| Compound | Symmetry | System | Functional | λ |
|---|---|---|---|---|
| cubic RuTcTi$_{2}$ | Fm$\bar{3}$m, #225 | spin-orbit: if heavy | linear response in r2SCAN | 0.31 |
| Ni3ZnN | Pm-3m | spin-orbit: if heavy | linear response in r2SCAN | 0.99 |
| cubic S$_{3}$Tm$_{4}$ | Pm$\bar{3}$m, #221 | - | linear response in r2SCAN | 0.58 |
| hexagonal AlGaTm | P$\bar{6}$m2, #187 | - | linear response in r2SCAN | 0.42 |
| Chevrel phase CaMo$_{6}$S$_{8}$ | - | - | linear response in PBEsol | 1.04 |
| orthorhombic Ba$_{3}$Ga$_{4}$Zn$_{2}$ | Cmmm, #65 | spin-orbit: if heavy | linear response in r2SCAN | 0.62 |
| orthorhombic In$_{2}$S$_{4}$Sc | Imma, #74 | spin-orbit: if heavy | linear response in r2SCAN | 1.18 |
| hexagonal N$_{3}$SiTi$_{4}$ | P6$_{3}$/mmc, #194 | - | linear response in PBEsol | 0.54 |
| rhombohedral Se$_{2}$TbY | R$\bar{3}$m, #166 | - | linear response in PBEsol | 0.73 |
| tetragonal N$_{4}$NbTi$_{4}$ | I4/m, #87 | spin-orbit: if heavy | linear response in r2SCAN | 0.51 |
| Sc2Rh6B | Fm-3m | - | linear response in r2SCAN | 0.28 |
| MgNbB4 | Immm | spin-orbit: if heavy | linear response in r2SCAN | 0.31 |
| rhombohedral La$_{2}$Mg$_{2}$Y | R$\bar{3}$m, #166 | spin-orbit: if heavy | linear response in r2SCAN | 0.51 |
| rhombohedral Cu$_{2}$SiSr | R$\bar{3}$m, #166 | - | linear response in r2SCAN | 0.33 |
| ScMo2C3 | P63/mmc | spin-orbit: if heavy | linear response in r2SCAN | 0.65 |
| rhombohedral CN$_{2}$NbTi$_{2}$ | R3m, #160 | - | linear response in r2SCAN | 0.54 |